Computed values

compound, symmetry, functional, result
CoNi2Pt8, "C2/m, monoclinic", DFT-r2SCAN, magnitude of the Ni quadrupole coupling constant 17.9 MHz; highest nuclear quadrupole resonance frequency of nickel 9.02 MHz
Ba2YNbO6 (barium yttrium niobate), "Pn-3, cubic", DFT-r2SCAN, mean Bader basin volume V_Bader of Ba 23.1 Å3; mean Bader basin volume V_Bader of Y 11.8 Å3; mean Bader basin volume V_Bader of Nb 8.7 Å3; mean Bader basin volume V_Bader of O 14.1 Å3
MgPdPt, "Pm, monoclinic", DFT-r2SCAN, optical reflectivity R at 450 nm 55 %; optical reflectivity R at 550 nm 60 %; optical reflectivity R at 633 nm 66 %; optical reflectivity R at 650 nm 67 %
La2CuIn, Fm-3m, DFT-r2SCAN, real part of the dielectric function at 633 nm -0.03; Im(ε) at 633 nm 19
KNiFe2Br8, "P1, triclinic", r²SCAN+U+rVV10, effective valence band density of states (300 K) 5e+20 cm^-3; VB1–VB2 splitting in the spin channel of the VBM 0.69 eV; E_VBM − E_VBM(opposite spin) 0.37 eV
C12H13N3O4S, "P-1, triclinic", r²SCAN+rVV10, energy separation between the two highest valence bands 0.00 eV
DyRuAsO, "P4/nmm, tetragonal", DFT-r2SCAN, D(EF) 0.23 per eV per atom
LiCe3Pa3S8, R-3m, DFT-r2SCAN, Ce atomic magnetic moment μ(Ce) 0.96 μ_B; Pa atomic magnetic moment μ(Pa) 0.90 μ_B